gas-phase ligand-exchange reaction MoOF$_4$ + Al(CH$_3$)$_3$ → MoO(CH$_3$)F$_3$ + Al(CH$_3$)$_2$F
functional: ωB97M-V//ωB97X-D3(BJ)
remark: not checked against measurements
ΔH$_r$(T = 298 K): -84.2 kJ mol⁻¹
ΔG$_r$ at 1 bar and 100 °C: -90.9 kJ mol⁻¹
ΔG$_r$ at 1 bar and 200 °C: -93.2 kJ mol⁻¹
ΔG$_r$ at 1 bar and 300 °C: -95.5 kJ mol⁻¹
ΔG$_r$ at 1 bar and 400 °C: -97.8 kJ mol⁻¹

non-crystalline SiO$_2$, one H2O molecule, at one cell's lowest site, centred 2.75 Å from the nearest atom of the undisturbed glass, closest contact H to O 1.89 Å
functional: PBE0-D3(BJ) on r2SCAN+rVV10 geometries
remark: not checked against measurements; a learned potential made the glass
solution energy E$_{sol}$ (gas-phase reference, negative = bound): -0.37 eV

reaction 2 Ni(CH2CHCH2)2(g) + SiH3CH3(g) → Ni2Si(s) + 7/2 CH3CHCH2(g) + 1/2 CH2CCH2(g) + CH3(g)
functional: r2SCAN+rVV10//rev-vdW-DF2
remark: this method missed its lab check, putting depositions too far uphill
ZPE-uncorrected reaction energy (electronic energies only): -2.15 eV
reaction Gibbs energy at 200 °C with all gaseous species at partial pressures of 1 bar: -3.73 eV
reaction Gibbs energy at 300 °C with all gaseous species at partial pressures of 1 bar: -4.08 eV
reaction Gibbs energy at 400 °C with all gaseous species at partial pressures of 1 bar: -4.42 eV

formation of the GeCl⁺/Br⁻ ion pair in electron collisions with free GeClBr molecules
functional: CCSD(T)//ωB97X-D3(BJ)
remark: not checked against measurements
thermodynamic threshold (T = 0 K): 7.52 eV

decomposition of the SiH adsorbate to H and Si adatoms on silicon-terminated tetragonal WSi$_2$(112)
functional: harmonic transition-state theory on rev-vdW-DF2
remark: this method missed its lab check on barriers
log10 of the forward rate coefficient in s⁻¹ at 200 °C: 10.1
log10 of the forward rate coefficient in s⁻¹ at 300 °C: 10.7
log10 of the forward rate coefficient in s⁻¹ at 400 °C: 11.0
base-10 logarithm of the per-site reverse rate constant in s⁻¹ at 300 °C and unit coverages: 6.6

adsorbate reaction BCl* + H* ⟶ HCl* + B* on the (110) surface of molybdenum
functional: optB88-vdW//rev-vdW-DF2
remark: the same calculation in rev-vdW-DF2 missed its lab check; probably too high; only an estimate, as no saddle converged
E$_{TS}$ − E$_{IS}$, with the reactants adsorbed separately as the initial state: 1.99 eV

cadmium sulfide (CdS) (space group P6$_3$mc, No. 186), 1/3[1$\bar{1}$00](0001) slip, in the glide set, under 3% compressive strain along the plane's normal, counting the work against that constant stress
functional: PBEsol on r2SCAN geometries
remark: not checked against measurements
unstable SFE with out-of-plane relaxation only: 740 mJ/m²
generalized stacking fault energy (GSFE) at the end of the slip path, relaxed only normal to the fault plane: 14.6 mJ/m²

aqueous half-reaction [Cu(C10H12N2O8)]²⁻ + H2O + e⁻ ⇌ [Cu(C10H12N2O8)(H2O)]³⁻, ligand, in any protonation state: ethylenediaminetetraacetate
functional: ωB97M-V/C-PCM//B3LYP-D4 with no outer waters and a literature proton hydration energy
remark: the same calculation in ωB97M-V/SMD missed its lab check
standard reduction potential on the SHE scale: -0.99 V

gas-phase reaction Mg(NEt2)2 → MgH(NEt2) + EtN=CHMe
functional: ωB97M(2)//PBE0-D3(BJ)
remark: not checked against measurements
298 K reaction enthalpy: 128.3 kJ mol⁻¹

anatase titanium dioxide (space group I4$_1$/amd, No. 141), $\mathrm{Mg_{Ti}}$ center, charge 0
functional: r2SCAN
remark: metastable, as the same atoms form a lower defect
O Bader charge (one atom, 1.9 Å from the defect center): -1.18 e
3-atom average of the O net atomic charge (Bader) at 2.0 Å from the defect center: -1.19 e
O Bader charge (one atom, 2.1 Å from the defect center): -1.19 e
O Bader charge (one atom, 2.5 Å from the defect center): -0.66 e
3-atom average of the Ti net atomic charge (Bader) at 3.0 Å from the defect center: 2.32 e
Ti Bader charge (one atom, 3.2 Å from the defect center): 2.28 e

Ge-O bond breaking by HF(aq) plus H$_3$O⁺(aq) in GeO$_2$ modeled as a GeCl$_2$(OH)-OGeH$_3$ cluster, 3 further explicit waters, etchant at 1 mol/L, its parts already together, associative path
functional: ωB97M-V/SMD//B3LYP-D4
remark: this method missed its lab check
gas-phase electronic contribution to ΔG‡ at 25 °C: -18.2 kJ mol⁻¹
solvation contribution to the Gibbs free energy of activation (implicit solvent, 25 °C): -13.8 kJ mol⁻¹
ZPE part of the Gibbs barrier (25 °C): 13.3 kJ mol⁻¹
ΔH‡_thermal (25 °C, excl. ZPE): -1.8 kJ mol⁻¹
−TΔS‡ at 25 °C: 60.4 kJ mol⁻¹

amorphous multicomponent oxide with In, Ga and Zn cations in a mole ratio of 4:2:3, O atom (bonded to 2 In, 1 Ga and 1 Zn; to 2 In and 1 Zn without the defect; 2.56 Å from the defect) at an O vacancy holding one H (charge -1; as H on metal; the missing O was bonded to 2 In and 1 Ga; nearest metals Ga at 1.7 Å, In at 2.1 Å, Zn at 2.7 Å, In at 3.4 Å and Zn at 3.5 Å)
functional: HSE06 on r2SCAN geometries
remark: such values missed their lab check; a learned potential made the glass; it may ionize in a larger cell; metals trap two of the electrons, and in HSE06 such forms are almost never as stable as charge +1; includes a lasting rearrangement of the glass
¹⁷O quadrupole coupling constant (C_Q): -3.07 MHz

nickel monosilicide (NiSi) (space group Pnma, No. 62), zinc diffusing interstitially, axes b < a < c
functional: r2SCAN
Bader charge on Zn in the most stable configuration: 0.29 e
magnetic moment of Zn in the lowest-energy state: 0.0 Bohr magnetons
ΔV$_{rel}$ (ground state): 18.9 Å³
minimum Zn-Si distance in the ground state: 2.40 Å
minimum Zn-Ni distance in the ground state: 2.42 Å

gas-phase reaction Ru(tBu-amd)2(CO)2 → Ru(tBu-amd)2(CO) + CO, tBu-amd: N,N'-di-tert-butylacetamidinato
functional: a collision-limit estimate on ωB97M(2)//PBE0-D3(BJ)
remark: not checked against measurements
upper limit of log10 k∞ (k∞ in s⁻¹) at 200 °C: -0.9
upper limit of log10 k∞ (k∞ in s⁻¹) at 300 °C: 2.6
upper limit of log10 k∞ (k∞ in s⁻¹) at 400 °C: 5.0

F_Se substitutional impurity in unsupported 2D penta-PdSe$_2$
functional: HSE06
remark: a hybrid suits the metal reservoir poorly; a lower bound, as the guest's own compounds aren't counted; not checked against measurements
E$_f$ (q = 0, Se-rich, μ_F from F$_2$ gas): -0.46 eV
E$_f$ (q = 0, Pd-rich, μ_F from F$_2$ gas): -1.11 eV

formation of the SF$_3$Br⁺/F⁻ ion pair in electron collisions with free SF$_4$Br molecules
functional: r2SCAN-D4//ωB97X-D3(BJ)
remark: not checked against measurements; a species has a lower, rearranged form; the neutral has a lower form
thermodynamic threshold (T = 0 K): 8.37 eV